First-principles data

[r²SCAN+D3(BJ)] ordered Sb2S1.5Se1.5 in P21/m: hole mass (harmonic mean over directions) = 0.829 m_e
[GGA-PBEsol] Ti, (10-10) film, about 14 Å thick, with Ta for the outermost Ti: magnetic moment = 0.01 μB/atom
[GGA-PBE] chromium disilicide (CrSi2) in I4/mmm (remark: doubtful: it includes the strain energy of another functional's geometry): formation energy = -0.31 eV/atom [measured: CrSi2 (hexagonal, P6222): formation enthalpy = -100.5 kJ/mol (298 K)]
[DFT-LDA] YScN2 in P3m1: lattice constant a = 3.276 Å, lattice constant c = 16.05 Å
[DFT-LDA] cubic aluminum monophosphide(110), film thickness 7.8 Å: surface energy = 1.07 J/m2
[DFT-LDA] FeCo2Pt in C2/m: mean Fermi velocity = 2.711 10⁵ m/s, largest spin moment on one atom = 2.376 μB
[MACE-MPA-0 (machine-learned potential)] ordered Al0.375In0.125Ga0.5Sb in P1: volume = 30.5 Å³/atom
[MACE-MPA-0 (machine-learned potential)] TiMo3Se3Te5 in P3m1, Bi_Se center (site 3 of 3), substitution level 1/9 (remark: doubtful: it includes the strain energy of another functional's geometry): substitution energy = 1.83 eV
[SevenNet-0 (machine-learned potential)] HfNb3O8 in C222: highest zone-centre vibration of the computed cell = 653.0 cm⁻¹
[DFT-LDA] Hf3S5Se in P3m1, V_Hf⁰ center (site 2 of 3), 36-atom supercell (remark: doubtful: the moment doesn't fit the electron count, so bands are partly filled on this k-mesh): net spin moment of the cell = 1.193 μB, largest spin moment on one atom = 0.116 μB
[GGA-PBEsol] PbSi5C6 in P31m, (10-10) surface, 4.8 Å film: ionization potential = 5.56 eV
[r²SCAN] IrPtGe2 in Pmn21, (100) surface, 7.4 Å film: density of states within about 0.2 eV of the Fermi level = 0.515 states/eV per atom
[r²SCAN] ε-Ag3Sn(100), film thickness 7.2 Å (remark: doubtful): density of states within about 0.2 eV of the Fermi level = 0.285 states/eV per atom
[GGA-PBEsol] ordered PdGe0.5Si0.5(100) in P21, film thickness 14.8 Å: surface energy = 0.82 J/m2
[SevenNet-0+D3(BJ) (machine-learned potential)] BiSbTe3 in C2/m, 2D slab, thickness of 2 layers: cleavage energy = 0.43 J/m2
[GGA-PBEsol] metallic silver (Ag) in C2/m: density of states within about 0.4 eV of the Fermi level = 0.266 states/eV per atom